Sr-Hg-Sn compound SrHgSn [P63mc], -2% [0001] uniaxial strain; HSE06 (remark: without LO-TO splitting); maximum zone-center phonon frequency (no LO-TO splitting) 143 cm-1
barium manganese zinc fluoride BaMnZnF6 [P312]; PBEsol (remark: without LO-TO splitting); maximum zone-center phonon frequency (no LO-TO splitting) 418 cm-1
rubidium potassium oxide RbKO6 [C2/m]; HSE03 (remark: without LO-TO splitting); maximum zone-center phonon frequency (no LO-TO splitting) 1409 cm-1
AlGa2AsSb2 [I-4m2], -2% [110] uniaxial strain; r2SCAN (remark: without LO-TO splitting); maximum zone-center phonon frequency (no LO-TO splitting) 278 cm-1
Ba2HfS4 [I4/mmm]; PBEsol (remark: without LO-TO splitting); maximum zone-center phonon frequency (no LO-TO splitting) 372 cm-1
zirconium palladium germanide ZrPdGe [P-62m]; MACE-MPA-0 (machine-learned potential) (remark: without LO-TO splitting); maximum zone-center phonon frequency (no LO-TO splitting) 220 cm-1
barium strontium mercury antimonide BaSrHgSb2 [Cmc21]; r2SCAN (remark: without LO-TO splitting); maximum zone-center phonon frequency (no LO-TO splitting) 149 cm-1
C2BrNO [P-1], under an applied pressure of 4.5 GPa; SevenNet-l3i5+D3(BJ) (machine-learned potential) (remark: without LO-TO splitting); maximum zone-center phonon frequency (no LO-TO splitting) 2244 cm-1
Ag2CdTiS2Te2 [Fmm2]; PET-OMat-S (machine-learned potential) (remark: without LO-TO splitting); maximum zone-center phonon frequency (no LO-TO splitting) 383 cm-1
Cd3PbSSe3 [Pmm2]; LDA (remark: without LO-TO splitting); maximum zone-center phonon frequency (no LO-TO splitting) 264 cm-1
chromium tantalum fluoride CrTaF6 [Fm-3m]; r2SCAN (remark: doubtful: the run may have ended in a false, metastable or unconverged electronic or spin state; without LO-TO splitting); maximum zone-center phonon frequency (no LO-TO splitting) 686 cm-1
gallium aluminum nitride Ga3AlN4 [R3m], +0.8% [11-20] uniaxial strain; PET-OMat-S (machine-learned potential) (remark: without LO-TO splitting); maximum zone-center phonon frequency (no LO-TO splitting) 750 cm-1
Mn-Fe compound MnFe3 [P63/mmc]; r2SCAN (remark: without LO-TO splitting); maximum zone-center phonon frequency (no LO-TO splitting) 294 cm-1
barium lanthanum silver oxide BaLaAgO4 [I4mm]; r2SCAN (remark: without LO-TO splitting); maximum zone-center phonon frequency (no LO-TO splitting) 651 cm-1
Bi2O2Te (bismuth oxytelluride) [I4/mmm]; r2SCAN (remark: without LO-TO splitting); maximum zone-center phonon frequency (no LO-TO splitting) 392 cm-1
Al3GaN2As2 [P3m1], using the GaAl3N2P2 cell parameters; PBEsol (remark: without LO-TO splitting); maximum zone-center phonon frequency (no LO-TO splitting) 713 cm-1